formula & symmetry & case & functional & remark & result \\
\hline
CaMg$_5$As$_4$ & P-3m1 & -1% equibiaxial strain in (0001) & LDA & - & effective mass of electrons 0.35 m₀ \\
MoCo5 & Cmmm & - & r²SCAN & - & calculated bandgap energy 0.00 eV \\
CN$_2$OS$_2$ & P2$_1$2$_1$2$_1$ & - & SOGGA & doubtful & hole effective mass (harmonic mean over directions) 6.787 m₀ \\
AgCuCl$_6$ & R-3 & - & SevenNet-l3i5 (machine-learned potential) & doubtful: it relaxed to a cell whose proportions differ from the given one's by over 8%; without LO-TO splitting & ω$_{max}$(Γ) 263 cm-1 \\
CoPdAs & P4/nmm & - & r²SCAN-L & - & formation energy -0.29 eV/atom \\
Sr$_3$Ga$_2$O$_6$ & I4/mmm & - & vdW-DF & - & effective mass of electrons 0.30 m₀ \\
Ti$_2$Si$_2$MoC$_5$ & P3m1 & P3m1 site ordering, fraction of unlike pairs = 12% & LDA & doubtful: it includes the strain energy of another functional's geometry & formation energy 0.08 eV/atom \\
Ag$_2$CuSn & Fm-3m & - & PBEsol & - & N(E) within ~0.2 eV of E$_F$ 0.224 states/eV per atom; mean Fermi velocity ⟨v$_F$⟩ 11.56 10⁵ m/s \\